Calculated properties

formula & space group & case & method & remark & result \\
\hline
gaseous BH2(iPr) & - & name: isopropylborane & G0W0@ωB97X-D3(BJ)//ωB97X-D3(BJ) & - & E_B of occupied level 1 (numbered from the HOMO, degenerate levels grouped) 11.1 eV; E_B of occupied level 2 (numbered from the HOMO, degenerate levels grouped) 11.8 eV; E_B of occupied level 3 (numbered from the HOMO, degenerate levels grouped) 12.6 eV; E_B of occupied level 4 (numbered from the HOMO, degenerate levels grouped) 13.8 eV; E_B of occupied level 5 (numbered from the HOMO, degenerate levels grouped) 14.7 eV; E_B of occupied level 6 (numbered from the HOMO, degenerate levels grouped) 15.6 eV \\
zinc-blende GaAs & F-43m & O_As-Si_As, charge -1, spin 1/2, about C1 symmetry, nucleus: Ga with 4 As at 2.44 to 2.46 Å, 4.03 Å from the atom with the most spin & PBEsol on HSE06 geometries & this charge is never the stable one & atomic spin population (Voronoi partitioning) 0.024 electrons \\
SiH3CH3 adsorbed on Si-terminated TaSi2(10-12) precovered with 7.9 CH3O per nm² & - & 1.53 nm² cell & rev-vdW-DF2 & the surface itself rearranges; the layer rearranges into a lower form than its reference; an adsorbed state may be short-lived; it may split as it lands; the layer has a lower arrangement that the search missed; the search may have missed a lower arrangement of the layer; may include a further rebuilding of the surface & net atoms-in-molecules (AIM) charge of the adsorbate 0.00 e; work function shift upon adsorption 0.09 eV; ω_max of the adsorbate (harmonic) 3027 1/cm \\
α-Al2O3 & R-3c & Cu_i center, overall spin moment 1 μB when the defect charge is 0, 0 μB when it is -1, metastable arrangement when it is 0 & HISS & one charge is never the lowest (negative U); one vibration describes it poorly; such values missed their lab check & S (q = 0, from the q = -1 geometry) 62; effective mode energy in charge state 0, one-dimensional 0/-1 configuration coordinate 36 meV; S (q = -1, from the q = 0 geometry) 42; effective mode energy in charge state -1, one-dimensional 0/-1 configuration coordinate 49 meV; full width at half maximum of the emission band at 0 K for hole capture at charge -1 0.69 eV \\
CH2NCH* on Al/Cu-terminated η2-CuAl(001), Miller indices in the b < c < a setting & - & - & optB88-vdW//rev-vdW-DF2 & the same calculation in rev-vdW-DF2 missed its lab check & E_form (ref. CH4(g), NH3(g), H2(g)) 1.99 eV \\
CoSi2 & Fm-3m & one excess Ga atom, Co-site kick-out, with the displaced Co kept in the cell & r2SCAN + defect scattering theory & not checked against measurements; less reliable, as a host atom has left its site; probably only metastable against splitting into two defects & residual resistivity increase per at.% of defects, dilute limit 14.7 μΩ cm per at.% \\
hydrogenated amorphous silicon carbonitride (a-SiCN:H, 21 at.% H, Si46N32C26H28 cell) & - & reaction Si-N + HCl → Si-Cl + H-N of one molecule with one Si-N bond, reaction at one 1.79 Å bond selected for a low product state, where the attacked Si has 1 H and 3 N ligands and the departing N binds 3 Si at 89° and 120° to that bond & PBE0-D3(BJ) on r2SCAN+rVV10 geometries & the glass is a bond-switching model; this glass's gap and easiest reactions may be those of defects; the highest of 2 saddles & calculated transition-state band gap at Γ 3.12 eV \\
amorphous 1:2:1 indium-gallium-zinc oxide & - & Zn atom (bonded to 4 O; 3.30 Å from the defect) at interstitial H (charge +1; as a hydroxyl; nearest metals Ga at 2.3 Å, Ga at 2.6 Å, In at 2.7 Å, Ga at 2.8 Å and In at 3.0 Å) & DFT-r2SCAN & such values missed their lab check; a learned potential made the glass & ⁶⁷Zn quadrupolar coupling constant C_Q -11.9 MHz; quadrupole asymmetry parameter η 0.28 \\
SiO2 on 4H-SiC(1-100) & - & Si atom (bonded to 3 O at 1.62 to 1.67 Å and 1 Si at 2.48 Å; 1.4 Å from the defect's centre; 4.4 Å into the amorphous SiO2 from the interface) at an O vacancy (charge 0; 5.4 Å into the amorphous SiO2 from the interface) in a stack & PBEsol ΔSCF on HSE06 geometries & atoms' shifts narrowly missed their lab check; one small model of the interface; the frozen core made Si's shifts 12% too large in test molecules; includes this model's interface dipole & Si 2p core-level shift relative to the mean binding energy inside defect-free 4H-SiC 1.84 eV; silicon 2p chemical shift excluding final-state screening, referred to the average photoemission line inside the defect-free SiC (4H polytype) 0.85 eV; screening term in ΔE_B(Si 2p), with the mean line inside the defect-free 4H-SiC taken as zero 0.99 eV \\
the aqueous cleavage of the In-As bond of In(OH)2(H2O)-AsH2 (a cluster model of InAs) by acid hydrolysis with H3O⁺ & - & 4 further explicit waters, etchant at 1 mol/L, hydrolysis & r2SCAN-D4/SMD//B3LYP-D4 & this method missed its lab check; includes the metal's uptake of water; the metal may hold too few waters & G_rel of the reactant complex (RC) at 25 °C, with the infinitely separated reactants set to zero -51.6 kJ mol⁻¹; TS1 free energy relative to the separate reactants at 25 °C (3 H transfers) 31.2 kJ mol⁻¹; Gibbs energy of the reaction intermediate referenced to the infinitely separated reactants (bond still intact, nothing newly coordinated to the metal except water, 25 °C) -14.4 kJ mol⁻¹; Gibbs free energy of TS2 (In–As bond cleavage) relative to the separated reactants at 25 °C 12.3 kJ mol⁻¹; relative Gibbs energy of the post-reaction complex (25 °C, separated reactants as zero) -12.5 kJ mol⁻¹ \\
beta-Ga2O3 & - & H_i-O_i, total magnetization (μB): 1 for q = +2, 0 for q = +1 & DD-r2SCAN + one-dimensional multiphonon theory with HSE06 coupling & the pair isn't bound at some charges; the host also self-traps holes; other routes probably dominate; the repulsion is overstated; such values missed their lab check badly, and real capture can be far faster & direct multiphonon hole capture cross-section at room temperature, charge state +1 7.4e-22 cm² \\
amorphous Ga-Zn-O with Ga:Zn = 1:1 & - & O atom (of a hydroxyl; neighbours Ga at 2.05 Å (which has 3 O), Zn at 2.08 Å (4 O), Ga at 2.15 Å (5 O); H at 0.967 Å; 0.97 Å from the defect) at interstitial H (charge -1; as a hydroxyl; nearest metals Ga at 2.5 Å, Ga at 2.6 Å, Zn at 2.6 Å, Zn at 2.9 Å and Zn at 3.4 Å) & LAK on r2SCAN geometries & such values missed their lab check; a learned potential made the glass; metals trap two of the electrons; includes a lasting rearrangement of the glass & ¹⁷O quadrupole coupling C_Q (eQV_zz/h) -6.92 MHz; quadrupole asymmetry parameter η 0.18 \\